Compound; Symmetry; System; Functional; Remark; Result
Ni(iPr-DAD)2/SiH2Cl2 thermal ALD of NiSi2 on Si-terminated NiSi2(111); -; doses: 10 Pa for 2 s then 100 Pa for 10 s, with 5 s purges, iPr-dad: 1,4-diisopropyl-1,4-diazabutadiene; a mean-field microkinetic model on optB88-vdW//rev-vdW-DF2 (worse than guessing on published processes); "this model missed its lab check; growth from the precursor alone may be false; the model has no sink for the precursor's carbon, so any that stays limits growth; some by-products' volatility is assumed; saturation is unsure, as dense layers rebuild the surface; no growth of NiSi2, with solid Si3N4 favoured; that may be false, as this functional puts deposition too far uphill; not yet steady"; "net Ni deposition per ALD cycle at 200 °C 0.013 atoms/nm²; net Si deposition per ALD cycle at 200 °C 0.00 atoms/nm²"
free pair of neutral copper atoms; -; energy: CM frame, scattering: classical, potential: repulsive part, state: lowest found; scalar-relativistic CCSD(T); "not checked against measurements; less sure, as one determinant describes the pair poorly"; momentum-transport cross section for collisions at 100 eV 3.47 Å²
5-layer-thick WS2 film stacked AbA-BaB-AcA-BaB-AbA; -; stacking notation starts at the bottom, capitals mark anions; r²SCAN+rVV10; -; "vdW gap d_vdW between layers 1 and 2 from the bottom (atomic plane to atomic plane) 3.135 Å; vdW gap d_vdW between layers 2 and 3 from the bottom (atomic plane to atomic plane) 3.118 Å; vdW gap d_vdW between layers 3 and 4 from the bottom (atomic plane to atomic plane) 3.118 Å; vdW gap d_vdW between layers 4 and 5 from the bottom (atomic plane to atomic plane) 3.135 Å"
LiNbO3 (lithium metaniobate); No. 161; LiNbO3-type crystal, [0001] compressive loading, cell otherwise free to relax; r2SCAN meta-GGA; past the first instability in r2SCAN; "σ_true (compression positive) at compressive strain ε = 27% 53.6 GPa; σ_true (compression positive) at compressive strain ε = 28% 54.9 GPa; σ_true (compression positive) at compressive strain ε = 28.5% 55.3 GPa; σ_true (compression positive) at compressive strain ε = 29% 55.9 GPa; σ_true (compression positive) at compressive strain ε = 29.5% 56.4 GPa; σ_true (compression positive) at compressive strain ε = 30% 57.3 GPa"
free-standing (010) slab of monoclinic (P21/c) ZrO2 with 6 cation layers; -; NH substituted for O on both faces, 1 per face per 27 Å² cell; r²SCAN+rVV10; not checked against measurements; "mean cation–NH bond distance for 2-fold coordinated NH at the surface 2.08 Å; average net charge from Bader analysis of surface NH attached to 2 metal centers -1.15 e; ⟨M–O⟩ bond length of 2-coordinated surface O atoms 1.98 Å; mean net Bader charge of surface O coordinated to 2 metal atoms -1.25 e; ⟨M–O⟩ bond length of 4-coordinated surface O atoms 2.23 Å; mean net Bader charge of surface O coordinated to 4 metal atoms -1.38 e"
HfO2 (hafnium(IV) oxide); No. 29; substitutional aluminum impurity at the hafnium site, charge 0, spin 1/2, about C1 symmetry, nucleus: Hf with 7 O at 2.04 to 2.27 Å, 3.69 Å from the atom with the most spin; PBEsol on HSE06 geometries; "a lower, rearranged state exists; the electron may be partly the host's own; the isotropic part lacks core polarization"; "isotropic hyperfine coupling constant of ¹⁷⁷Hf -6.24 MHz; dipolar ¹⁷⁷Hf hyperfine coupling constant T (A∥ = a_iso + 2T) 0.10 MHz"
non-crystalline In–Ga–Zn oxide with [In]:[Ga]:[Zn] = 4:2:3; -; "O atom (bonded to 3 In; to 4 In without the defect; 2.94 Å from the defect) at an O vacancy holding two H (charge +2; as one H on metal and a hydroxyl; the missing O was bonded to 3 In; nearest metals In at 2.1 Å, In at 2.5 Å, Zn at 2.8 Å, In at 2.9 Å and Zn at 3.4 Å)"; r2SCAN meta-GGA; "such values missed their lab check; a learned potential made the glass; the sign means little, as η is near 1"; "¹⁷O quadrupolar coupling constant C_Q -2.57 MHz; electric field gradient asymmetry parameter 0.97"
Si (elemental silicon); -; carbon–antimony complex (C_{Si}–Sb_{Si}), charge 0, spin 1/2, about C3v symmetry, nucleus: Si with 4 Si at 2.35 to 2.37 Å, 5.63 Å from the atom with the most spin, mean of 3 alike; r²SCAN on HSE06 geometries; -; net unpaired spin inside the atomic Voronoi polyhedron 0.011 electrons
HF2⁻-mediated Si–Ge bond scission in the SiGe model cluster SiH2(GeH3)-GeH3 in water; -; 3 additional explicit H₂O, etchant at 1 mol L⁻¹, associative reaction path; LC-ωPBE-D3(BJ)/SMD//B3LYP-D4; this method missed its lab check; "G_rel of the reactant complex (RC) at 25 °C, with the infinitely separated reactants set to zero 29.4 kJ/mol; first transition-state free energy referenced to the reactants at infinite separation (silicon–fluorine bond formation, 25 °C) 66.5 kJ/mol; G(first intermediate, adduct) − G(separated reactants) at 25 °C 65.2 kJ/mol; free energy of intermediate 2, with the bond cleaved and a new group on the centre, relative to the isolated reactants at 25 °C 98.8 kJ/mol; TS3 free energy relative to the reactants at infinite separation (Si-F bond-forming step with H transfer, T = 25 °C) 101.2 kJ/mol; ΔG(INT3) vs. separated reactants (bond broken, new group on the center, 25 °C) 99.1 kJ/mol"
gas-phase dissociation SiH(NEt2)⁺ → Si(NEt2)⁺ + H; -; -; ωB97M-V//ωB97X-D3(BJ); not checked against measurements; dissociation energy (T = 0 K) 1.30 eV
interstitial H near the interface of orthorhombic Hf0.5Zr0.5O2(100) on amorphous SiO2; -; 0.9 Å into the amorphous SiO2 from interface 1, bonded to 1 O at charge +1, bonded to 1 Si at charge -1; HSE06 hybrid DFT; "one site in one model; a metastable level; the H stays a proton, with its electrons on the stack's own atoms; this method missed its lab check"; "(+1/0) charge transition level above the VBM of orthorhombic Hf0.5Zr0.5O2 5.52 eV; transition level below conduction band of orthorhombic Hf0.5Zr0.5O2 (+1/0) 0.04 eV; ε(+1/0) − E_VBM, a-SiO2 6.07 eV; energy from the +1/0 transition level up to the amorphous SiO2 CBM 1.41 eV; (0/-1) charge transition level above the VBM of orthorhombic Hf0.5Zr0.5O2 2.56 eV; transition level below conduction band of orthorhombic Hf0.5Zr0.5O2 (0/-1) 3.01 eV"
Heusler Au2ScAl; -; -; r2SCAN meta-GGA; "not checked against measurements; the lattice has imaginary phonons at 295 K in one or more functionals"; "PDOS_Au-p(E_F)/ΣPDOS(E_F) 6 %; Au-d fraction of the projected DOS at the Fermi energy 13 %"
Zr impurity at the coincidence interface of (111)-oriented Cu and (0001)-oriented Ru; -; area per solute 0.72 nm², surface cell ratio 13:12, relative rotation 16.1°, residual Ru strain -2.7% / -2.7%; r2SCAN meta-GGA; "this method missed its lab check; an idealized interface, with no sites tried inside the Ru; the conductor would break within itself first"; "Rice-Wang change in work of separation per solute atom, solute on the Ru fracture surface (negative if embrittling) 0.14 eV; change in the Griffith work of interfacial separation due to the solute (solute on the Ru fracture surface) 0.03 J/m2"
AuAl2 (gold dialuminide); No. 225; V_Au–F complex, F coordinated by 2 Al, vacancy formation energy included, F referenced to F2 gas and removed Au to elemental Au; r²SCAN+rVV10 on rescaled r²SCAN geometries; not checked against measurements; "dissolution energy neglecting zero-point vibrations -0.87 eV; zero-point-corrected dissolution energy (zero-point term from r²SCAN) -0.85 eV"
amorphous Hf2Si2O5N2; -; reaction Si-N + NH3 → Si-NH2 + H-N of one molecule with one Si-N bond, at one 1.78 Å bond picked for a low transition state, with the attacked Si bonded to 2 O and 2 N, and the leaving N to 1 Si and 3 Hf at angles of 98°, 112° and 136° to the bond; r²SCAN+rVV10; "a learned potential made the glass; other bonds change too"; "ZPE correction to the energy of the reactant complex (relative to the isolated molecule and pristine glass) 0.17 eV; zero-point contribution to the energy of reaction (referenced to the isolated molecule and pristine glass) 0.08 eV"
regular As-As bond with added 2 H near the interface of Al2O3 on As-terminated In0.5Ga0.5As(001); -; 1.2 Å deep in In0.5Ga0.5As, interface 1, top As-terminated In0.5Ga0.5As(001)/Al2O3 interface; r2SCAN meta-GGA; "one site in one model; includes a wider rearrangement of the stack; not checked against measurements"; E_pass (vs. H2 molecules, E_F at In0.5Ga0.5As midgap, exothermic if negative) 0.14 eV
amorphous SiO2 with 4.1 OH per nm²; -; reaction O-H* + InCp → O-In* + CpH (InCp = (cyclopentadienyl)indium), 1.45 nm² cell; rev-vdW-DF2//r²SCAN+rVV10; "r2SCAN+rVV10 missed its lab check on barriers; one patch of a glass that a learned potential made; the adsorbed and transition states count from slightly different forms of the surface; the slab has a lower form"; energy barrier with respect to the adsorbed state 0.82 eV
the reaction CHCHCCH* → CHCHCC* + H* on Cu(111); -; -; RPBE//rev-vdW-DF2; not checked against measurements; ΔE of reaction with adsorbates at infinite separation 0.38 eV
reaction Ru(acac)3* + H* → Ru(acac)2* + Hacac* on Ru(10-11); -; Hacac: acetylacetone (enol), acac: acetylacetonate; harmonic transition-state theory on optB88-vdW//rev-vdW-DF2; "the same calculation in rev-vdW-DF2 missed its lab check on barriers; close to its periodic image, so may depend on the cell's size; the saddle is only one stage's, and another may be higher; the barrier may be far too high, as the path may not begin at the reactant's lowest pose; DFT didn't follow the whole path"; "log10 k_fwd (s⁻¹ per site, unit coverages) at 200 °C -4.7; log10 k_fwd (s⁻¹ per site, unit coverages) at 300 °C -1.4; log10 k_fwd (s⁻¹ per site, unit coverages) at 400 °C 0.8; common logarithm of the rate constant of the back reaction in s⁻¹ per site, at 300 °C and unit coverages 0.7"
low-density non-crystalline InGaZnO4 (mass density 5.24 g/cm³); -; "Zn atom (bonded to 4 O; 3.71 Å from the defect) at an O vacancy (charge 0; the missing O was bonded to 2 Ga and 1 Zn; nearest metals Ga at 1.5 Å, Ga at 1.6 Å, Zn at 1.9 Å, Zn at 3.1 Å and Ga at 3.7 Å)"; r2SCAN meta-GGA; "such values missed their lab check; a learned potential made the glass"; "⁶⁷Zn quadrupolar coupling constant C_Q 26.4 MHz; electric field gradient asymmetry parameter 0.88"
glassy Ga2O3; -; one H2 molecule, lowest-energy interstitial site of one cell, centre 2.35 Å from the nearest pristine host atom, shortest contact with the host H···Ga 2.37 Å; r²SCAN+rVV10; "not checked against measurements; a learned potential made the glass; bonds of the glass change; for the intact gas, which may also react with the glass"; "E(host + dissolved gas) − E(host) − E(free gas) 0.23 eV; ZPE term in the dissolution energy 0.14 eV"
reaction 2 Ru(dmbd)(CO)3(g) + 9 SiH2Cl2(g) → Ru2Si3(s) + 6 SiHCl3(g) + 4 CH3CCH(g) + 6 CO(g) + 8 H2(g); -; dmbd: 2,3-dimethylbutadiene; rev-vdW-DF2; this method missed its lab check, putting depositions too far uphill; "ΔE_el for the reaction 9.64 eV; ΔG_rxn (200 °C, each gas at 1 bar) 0.09 eV; ΔG_rxn (300 °C, each gas at 1 bar) -1.62 eV; ΔG_rxn (400 °C, each gas at 1 bar) -3.34 eV"
reaction Rh(acac)(cod)* → Rh(CH3C(O)CHC(CH2)O)(cod)* + H* on Rh(111) precovered with 1.3 acac per nm²; -; 1.57 nm² cell, acac: acetylacetonate, cod: 1,5-cyclooctadiene; harmonic transition-state theory on r²SCAN+rVV10//rev-vdW-DF2; "the same calculation in rev-vdW-DF2 missed its lab check on clean surfaces' barriers; any barrier to entering the layer is left out; the slab's lower magnetic state isn't used; may be too fast, as any rise to the separated fragments isn't counted"; log10 of the unblocked reaction probability per gas-surface encounter at 300 °C (no blocking by the layer) 0.0
H-covered AlN(0001)-2×2 with N adatoms; -; reaction GaH(g) → GaH* (adsorption of a growth species), 1.00 nm² cell; HSE06-D3(BJ)//r²SCAN+rVV10; "not checked against measurements; a bond of the slab itself opens"; energy of the adsorbed system relative to the separated surface and adsorbate -2.13 eV
gaseous ZrCl2Br; -; name: bromodichlorozirconium; binary-encounter-Bethe (BEB) theory on Hartree-Fock orbitals with an ωB97M-V threshold; "not checked against measurements; Hartree-Fock's electronic state may differ from DFT's"; "total electron ionization cross section at 70 eV 13.9 Å²; total electron ionization cross section at 100 eV 13.3 Å²; total electron ionization cross section at 200 eV 10.2 Å²; total electron ionization cross section at 500 eV 5.86 Å²; total electron ionization cross section at 1000 eV 3.52 Å²"
the gas-phase ion-pair formation e⁻ + SiH(NH2)3 → SiH(NH2)2⁺ + NH2⁻ + e⁻; -; -; CCSD(T)//ωB97X-D3(BJ); not checked against measurements; thermodynamic threshold (T = 0 K) 9.87 eV
CH2CHCH2* + O* → CH2CCH2* + OH* step on the (321) surface of Mo; -; -; rev-vdW-DF2; -; "C-H bond length in the transition state (breaking bond) 1.55 Å; H-O bond length in the transition state (forming bond) 1.24 Å; imaginary frequency of the transition state (magnitude, rigid slab) 1557 cm^-1; Bader charge on the adsorbate in the transition state (net) -1.82 e; ZPE difference between transition state and initial state -0.19 eV"
isolated neutral Be–Ir diatomic system; -; lowest state found, impact parameter b = 0, vs. E_cm; scalar-relativistic CCSD(T); not checked against measurements; "minimum interatomic separation R_min in a collision at 300 eV 0.583 Å; minimum interatomic separation R_min in a collision at 1000 eV 0.3911 Å; minimum interatomic separation R_min in a collision at 3000 eV 0.2505 Å"
MnP-type tungsten monophosphide; -; r²SCAN geometry, b < a < c setting; r²SCAN + spin-orbit coupling + Boltzmann transport with a constant mean free path; "the same calculation in r2SCAN missed its lab check; so anisotropic that a polycrystal's value can lie far from the mean"; "low-field Hall coefficient R_0 for H ∥ a at T = 295 K -3.27 ×10⁻¹⁰ m³/C; low-field ordinary Hall constant at 295 K for a field applied along the b direction (positive if hole-like) -6.70 ×10⁻¹⁰ m³/C; low-field ordinary R_H (295 K, H ∥ c) 2.91 ×10⁻¹⁰ m³/C; directional mean of the ordinary Hall coefficient for ω_cτ ≪ 1 at 295 K (R_H < 0 for electrons) -2.35 ×10⁻¹⁰ m³/C"
boron-doped ZrO2 in the polar Pca2_1 phase, B on 12.5% of cation sites with compensating V_O on 3.12% of O sites; -; relaxed lattice parameters and positions (zero stress), one Zr28B4O62 SQS, no configurational averaging; DFT (PBEsol); "not checked against measurements; the polar phase is strongly distorted"; "arithmetic mean of the Voigt and Reuss bulk moduli 163 GPa; isotropic aggregate shear modulus, (G_V + G_R)/2 72 GPa"
Zr adatom on the Si/Zr-terminated (111) surface of CrB-type ZrSi; -; most stable bulk-truncated termination; r²SCAN + transition-state theory with r²SCAN vibrations; "this method missed its lab check on pure metals' adatoms; uses lower magnetic states in which it wasn't relaxed; the path runs obliquely to this direction"; "lg D_defect (D in cm²/s, 300 °C, ⊥ [1-10]) -7.8; lg(δD) for surface mass transport, δD in cm³/s, T = 100 °C, across [1-10], stoichiometric crystal -56.3; lg(δD) for surface mass transport, δD in cm³/s, T = 300 °C, across [1-10], stoichiometric crystal -39.7; lg(δD) for surface mass transport, δD in cm³/s, T = 400 °C, across [1-10], stoichiometric crystal -35.1"
reactant complex of the gas-phase reaction Hf(CH3)2Cp2 + Si(OH)(OSiH3)3 → Hf(OSi(OSiH3)3)(CH3)Cp2 + CH4; -; "singlet; second reactant: a molecular model of a lone silanol; surface modeled: silica"; r²SCAN-D4//ωB97X-D3(BJ); not checked against measurements; ΔH(298 K) relative to separated reactants -28.1 kJ/mol